First-principles data

AgMg2Pd [P4/mmm, No. 123]
functional: r²SCAN
E_f: -0.5 eV per atom

Co2Fe3Ir4 [C2/m, No. 12]
functional: r²SCAN
volume: 13 A^3/atom